First-principles data

r²SCAN+rVV10 predicts that Zr5Sn2C3 (R-3m) has a magnetization M of 0.00 μB/atom. DFT-r2SCAN gives CaZnPb (P63mc) a magnetization M of 0.00 μB/atom.